{"formula": "an N vacancy with added O near the interface of SiO2 on GaN(1-100)", "case": "0.5 Å into the GaN from interface 1", "xc": "HISS", "remark": "one site in one model; includes a wider rearrangement of the stack; the carrier is trapped on other atoms nearby; not checked against measurements", "binding energy (positive if bound) relative to a free O atom (charge 0 before and after) [eV]": 7.09}
{"formula": "RuO4 adsorbed on fluorinated bixbyite In2O3(111) with 3.4 bridging F per nm²", "case": "non-dissociative adsorption, θ = 0.56 nm⁻²", "xc": "r2SCAN+rVV10", "deformation energy of the surface [eV]": 0.07, "deformation energy of the adsorbate [eV]": 0.26, "interaction energy of the deformed adsorbate and surface [eV]": -1.36, "nonlocal dispersion term of the adsorption energy [eV]": -0.37, "zero-point energy change on adsorption [eV]": 0.02, "highest harmonic wavenumber of the adsorbate [cm-1]": 967}
{"formula": "V_Si near the pseudomorphic Ge/Si(001) interface", "case": "7.5 Å from interface 1 into the Si, bonded to 4 Si atoms", "xc": "hybrid DFT (HSE06)", "remark": "one site in one model; one charge is only metastable; this method missed its lab check; includes rebonding", "vertical level above valence band of Ge (charge -1 to -2) [eV]": 0.27, "relaxation energy after the vertical transition (charge -1 to -2) [eV]": 0.38, "vertical level above valence band of Ge (charge -2 to -1) [eV]": -0.28, "relaxation energy after the vertical transition (charge -2 to -1) [eV]": 0.17, "mass-weighted displacement ΔQ between the charge states (-1/-2) [amu^½ Å]": 9.8}
{"formula": "amorphous Ga-Zn oxide (Ga:Zn = 2:1)", "case": "Ga atom (bonded to 4 O; 3.05 Å from the defect) at an O vacancy holding two H (charge 0; as two H on metals; the missing O was bonded to 2 Ga and 1 Zn; nearest metals Ga at 1.7 Å, Zn at 1.8 Å, Ga at 2.1 Å, Ga at 3.0 Å and Ga at 3.3 Å)", "xc": "DFT (r2SCAN)", "remark": "not checked against measurements; a learned potential made the glass; with the core hole its sign may differ", "initial-state Ga 1s binding-energy shift (relative to its element's mean in the defect-free film) [eV]": 0.08, "initial-state Ga 1s binding-energy shift (relative to the same atom without the defect) [eV]": -0.07}
{"formula": "a-Ga-Zn-O (Ga:Zn = 1:2) containing an Cl_i defect", "case": "Fermi energy at EC, chemical potential set by ½Cl2", "xc": "HSE06 (relaxed in HSE06)", "remark": "a learned potential made the glass; not checked against measurements", "standard deviation over sites of the formation energy (charge -1) [eV]": 0.30}
{"formula": "NH/TiN(111) (1 ML, bulk-continuation N sites)", "case": "surface N atom (bonded to H and 3 Ti, and to Zr of the adsorbate; 0.1 Å above the adsorbate-free surface's top heavy atom; one of 2 alike) beside the adsorbed product of the step N-H* + ZrCl4 → N-ZrCl3* + HCl, surface coverage 1.08 nm⁻²", "xc": "r2SCAN+rVV10", "remark": "an idealized termination; the product may have lower forms", "bond length N-H [Å]": 1.02, "shortest bond length N-Ti [Å]": 2.07, "longest bond length N-Ti [Å]": 2.16, "bond length N-Zr (to the adsorbate) [Å]": 2.33}
{"formula": "bare monoclinic HfO2(-111)", "case": "N atom (in C2H6N; bonded to 2 C, and to Hf of the surface) of the adsorbed product of the step ZrCp(NMe2)3 → Zr(C5H5)(NMe2)2* + NMe2*, coverage 0.76 per nm²", "xc": "r2SCAN+rVV10", "remark": "the product may have lower forms", "bond length N-C [Å]": 1.44, "bond length N-Hf (to the surface) [Å]": 2.09, "height above the adsorbate-free surface's top heavy atom [Å]": 1.2}
{"formula": "SiH3SiHSiH3/Mo3Si(110) (Si termination, N(CH3)2 precoverage 3.7 nm⁻²)", "case": "cell cross-section 1.35 nm^2", "xc": "r2SCAN+rVV10//rev-vdW-DF2", "remark": "the same calculation in rev-vdW-DF2 missed its lab check on clean surfaces; the layer rearranges into a higher form than its reference, and a lower one may exist; an adsorbate has partly split; the search may have missed a lower arrangement of the layer", "formation energy (against SiH4(g) and H2(g)) [eV]": -1.97, "change in adsorption energy from the clean surface (positive if weaker) [eV]": 0.24}